loss of one H atom from adsorbed CHCHCHCHCH to the Ru(10-11) surface, leaving CHCHCHCHC* and H* / rev-vdW-DF2 / length of the breaking C-H bond in the transition state: 1.49 Å / imaginary frequency of the transition state (magnitude, rigid slab): 759 cm-1 / q_ads(TS), net Bader charge: -1.00 e / ΔE_ZPE‡ for the forward reaction: -0.09 eV
loss of one H atom from adsorbed CH2CH to the Mo(321) surface, leaving CH2C* and H* / rev-vdW-DF2 / length of the breaking C-H bond in the transition state: 1.68 Å / imaginary frequency of the transition state (magnitude, rigid slab): 858 cm-1 / q_ads(TS), net Bader charge: -1.30 e / ΔE_ZPE‡ for the forward reaction: -0.12 eV
reaction Rh(EtCp)* + O* → Rh(cyclo[C(CHCH3)CHCHCHCH])* + OH* on Rh(111) / rev-vdW-DF2 (remark: the barrier may be too low, as DFT didn't follow the whole path) / length of the breaking C-H bond in the transition state: 1.53 Å / H-O bond length in the transition state (forming bond): 1.10 Å / imaginary frequency of the transition state (magnitude, rigid slab): 626 cm-1 / q_ads(TS), net Bader charge: -0.33 e / ΔE_ZPE‡ for the forward reaction: -0.15 eV
surface step CHCHCHCHC* + O* → CCHCHCHC* + OH* on the (211) face of iridium / rev-vdW-DF2 (remark: the barrier may be far too high, as the path may not begin at the reactant's lowest pose) / length of the breaking C-H bond in the transition state: 1.40 Å / H-O bond length in the transition state (forming bond): 1.24 Å / imaginary frequency of the transition state (magnitude, rigid slab): 1580 cm-1 / q_ads(TS), net Bader charge: -1.17 e / ΔE_ZPE‡ for the forward reaction: -0.14 eV